Within DFT-PBE, ZnAg3 [Pm-3m] is found to have a density of 9.450 g/cm³, a mean distance to the nearest neighbour of 2.891 Å, a lattice constant a of 4.089 Å and a mean distance from the Zn site to its 12 nearest neighbours of 2.891 Å.
tetragonal Pt$_{2}$Fe$_{3}$ [I4/mmm] was studied in DFT-PBEsol, where its density equals 14.42 g/cm³, its mean distance to the nearest neighbour equals 2.489 Å, its lattice constant a equals 2.815 Å, its lattice constant c equals 16.21 Å and its mean distance from the Pt site to its 8 nearest neighbours equals 2.693 Å.
Within DFT-PBEsol, tetragonal Ni$_{3}$Pd$_{3}$FeMn [P$\bar{4}$m2] is found to have a density of 10.04 g/cm³, a mean distance to the nearest neighbour of 2.582 Å, a lattice constant a of 3.675 Å, a lattice constant c of 7.423 Å and a mean distance from the Pd site to its 12 nearest neighbours of 2.615 Å.
Within DFT (LDA), hcp Fe [P63/mmc] is found to have a density of 9.688 g/cm³, a mean distance to the nearest neighbour of 2.359 Å, a lattice constant a of 2.409 Å, a lattice constant c of 3.810 Å and a shortest distance from Fe to another atom of 2.359 Å. In experiments on Fe (α, Im-3m), the density is 7.87 g/cm³.